At the r2SCAN+rVV10 level, the reaction Si-O + HBr → Si-Br + H-O of one molecule with one Si-O bond in methyl-terminated OSG (SiCOH) with Me/Si ≈ 0.67 (Si27C18O45H54 cell) (at one 1.62 Å bond picked as typical, with the attacked Si bonded to 4 O, and the leaving O to 2 Si at an angle of 139° to the bond, in the product) (remark: the glass is a bond-switching model) shows a d(Si–O) between the attacked and leaving atoms of 3.28 Å, a distance of the molecule's bromine atom from the attacked silicon atom of 2.24 Å, a separation of the migrating hydrogen from the molecule-derived bromine of 2.44 Å and a separation between the departing oxygen and the hydrogen being transferred of 0.97 Å.